{"compound": "wurtzite GaN", "system": "Al_Ga-V_Ga complex, M_tot = 3 μ_B at q = 0, M_tot = 2 μ_B at q = -1", "method": "DD-r2SCAN", "remark": "the spin is unsure; such values missed their lab check", "Eem for electron capture at q = 0 (vertical, if radiative) [eV]": 1.46, "vertical excitation energy from the defect level to the CBM, initial charge state -1 [eV]": 2.56, "vertical luminescence energy for valence-band hole capture, initial defect charge -1 [eV]": 1.13, "vertical absorption energy for exciting a valence band electron to the defect at charge 0 [eV]": 2.23}
{"compound": "bare Pd(111) surface", "system": "Cl atom (bonded to 3 Pd of the surface) of the adsorbed product of the step TiCl4 → TiCl3* + Cl*, adsorbate coverage of 0.95 per nm²", "method": "r2SCAN ΔSCF on r2SCAN+rVV10 geometries", "remark": "not checked against measurements; the product may have lower forms", "BE(Cl 2p3/2) + Φ(adsorbate-free surface) − BE(Cl 2p3/2, Cl bonded to Ti in TiCl4 gas) [eV]": -2.78, "Cl 2p3/2 BE shift, initial-state part (adsorbate-free surface WF added, reference: Cl bonded to Ti in gas-phase TiCl4) [eV]": 0.27, "electronic relaxation part of the work-function-corrected chlorine 2p3/2 XPS shift vs. Cl attached to Ti in TiCl4 vapour (Φ of the adsorbate-free surface added) [eV]": -3.05}